With r2SCAN+rVV10, we obtain for AgGe3Te4 (Pm, No. 6) a nearest-neighbour bond length d(Ge–Te) of 2.78 Å and a nearest-neighbour bond length d(Ag–Te) of 2.91 Å.
Calculations on FrCm2Cl8 (Cmmm) with r2SCAN+rVV10 yield a first-neighbor distance r(Cl–Cl) of 2.63 Å, a Cm–Cl nearest-neighbor distance of 2.72 Å and a nearest-neighbour bond length d(Fr–Cl) of 3.63 Å.